Calculated properties

When the etch step (*Si)2(*SiH)SiH + I(g) → (*Si)2(*SiH)Si• + HI(g) (I• taking H) on Si(100)-(2×1), with one H on each dimer atom (1.18 nm² cell) is calculated with r2SCAN+rVV10 (remark: the saddle covers only part of the step; without the halogen atom's spin-orbit coupling), the zero-point energy difference, transition state minus isolated reactants is -0.03 eV.
When dissociative electron ionisation of an isolated WI6 molecule into WI5⁺, atomic iodine and 2 outgoing electrons is calculated with PBE0-D3(BJ)//ωB97X-D3(BJ) (remark: not checked against measurements; a ground state's spin is unsure; the neutral has a lower form), the thermochemical threshold Eth(0 K) is 8.63 eV.